DFT results

| Formula | Symmetry | Case | Method | Charge-state transition level (0/+1) referenced to the VBM [eV] | Charge-state transition level (0/+1) under the CBM [eV] | Charge-state transition level (-1/0) referenced to the VBM [eV] | Charge-state transition level (-1/0) under the CBM [eV] |
|---|---|---|---|---|---|---|---|
| Be$_2$SnSiAs$_4$ | #82 | vacancy on the As sublattice (VAs) | DD-RSH-CAM | 0.43 | 0.91 | 0.99 | 0.34 |